Computed values

Compound  Symmetry  Theory  Remark  Spin-summed Fermi surface area [Å⁻²]  Mean Fermi velocity v_F [×10⁵ m/s]  g(E_F), electronic density of states per atom at the Fermi level [states/(eV atom)]
LaCu2Si2  I4/mmm  LAK  not checked against measurements  19.7  7.87  0.281